First-principles data

## ordered ZrGe$_{0.5}$Si$_{0.5}$O$_4$ (I$\bar{4}$), ε_[110] = -1.2%, uniaxial
rigid-ion Morse (force field) results
E(ε) − E(0): 1.710 meV per atom
applied uniaxial stress (σ > 0 for tension): -4.491 GPa

## Zr$_3$N$_2$O$_3$ (Cmc2$_1$), biaxially strained by +2.25% in the (001) plane
DFT (PBEsol) results
theoretical E$_{gap}$: 2.70 eV

## Fe$_2$PtPdNi$_8$ (P2/m), +3% (001) biaxial strain, out-of-plane dimension fixed
EAM (force field) results
E(ε) − E(0): 22.98 meV per atom
half-trace of the in-plane stress tensor (compression negative): 9.668 GPa

## TiGe$_3$O$_8$ (C2/m), biaxially strained by +1% in the (010) plane
r2SCAN+rVV10 results
theoretical E$_{gap}$: 2.22 eV

## YRuBi (F$\bar{4}$3m)
DFT (PBEsol) results
lowest zone-center optical phonon frequency (negative if imaginary): 114.8 cm⁻¹

## ZnSc$_2$SiO$_6$ (I4/m), under an applied pressure of 8 GPa
DFT (LDA) results
dilatation ΔV/V: -3.573 %

## Ba$_2$ZrSnO$_6$ (P4/mmm)
RPBE results
electron effective mass: 0.32 m₀

## Heusler FeCo2In (Fm-3m), at 9 GPa
DFT (LDA) results
theoretical E$_{gap}$: 0.00 eV

## ordered Si$_{0.5}$Ge$_{0.5}$O$_2$ (Pnc2)
DFT (PBE) results
remark: without LO-TO splitting
maximum zone-center phonon frequency (no LO-TO splitting): 819 cm⁻¹

## In6Al2N7P (Cm)
DFT (PBE) results
formation energy per atom: -0.10 eV/atom

## ordered Hf$_{0.5}$Ti$_{0.5}$O$_2$ (P$\bar{4}$m2), in the unit cell of HfZrO$_4$
DFT (PBEsol) results
theoretical lowest direct band-gap energy E$_{dir}$: 2.223 eV

## LaScTa2S8 (Cm)
DFT (PBE) results
remark: doubtful
harmonic mean of the directional hole effective masses: 2.401 m₀

## H4CaMgO4 (C2/m)
SevenNet-l3i5+D3(BJ) (machine-learned potential) results
lowest zone-center optical phonon frequency (negative if imaginary): -335.8 cm⁻¹

## LaLuTaNbO$_8$ (P2), biaxially strained by +2% in the (010) plane
LAK results
electron effective mass: 2.89 m₀

## ZrTaC$_2$ (R$\bar{3}$m)
DFT (r2SCAN) results
average volume per atom: 12.0 Å³ per atom

## MnFe$_4$Co$_2$ (Fmm2), biaxially strained by +1.6% in the (001) plane
MACE-MPA-0 (machine-learned potential) results
E(ε) − E(0): 6.272 meV per atom
half-trace of the in-plane stress tensor (compression negative): 5.275 GPa

## ordered Hf$_{0.8}$Zr$_{0.2}$C (R$\bar{3}$m), biaxially strained by -0.75% in the (0001) plane
PET-OMAD-S (machine-learned potential) results
average volume per atom: 12.2 Å³ per atom

## SiO$_2$ (C2)
DFT (PBE) results
remark: doubtful: it includes the strain energy of another functional's geometry
formation energy per atom: -2.76 eV/atom
expt.: SiO2 (cristobalite): formation enthalpy -3.142 eV/atom (298 K)

## SrC$_2$-II, ε_[001] = -1%, uniaxial
optB88-vdW results
theoretical lowest direct band-gap energy E$_{dir}$: 2.377 eV

## PbSrZr2O6 (P4/mmm)
HSE06@PBE results
theoretical lowest direct band-gap energy E$_{dir}$: 4.457 eV

## Al2GaP2As (P3m1), +2% uniaxial strain along [11-20]
GFN1-xTB (tight binding) results
average volume per atom: 22.1 Å³ per atom

## ordered AlTe$_{0.25}$Se$_{0.5}$S$_{0.25}$ (P3m1), in the unit cell of Ga$_4$TeSe$_2$S
PBE+D3(BJ) results
bulk modulus: 34 GPa

## Ge$_3$N$_4$ (I$\bar{4}$3d)
DFT (PBE) results
remark: doubtful: it includes the strain energy of another functional's geometry
relative energy vs. the P63/m polymorph: 57.17 meV per atom

## Ga3AlSb3As (Amm2), +1.2% biaxial strain in the (001) plane
CHGNet 0.3.0 (machine-learned potential) results
average volume per atom: 28.2 Å³ per atom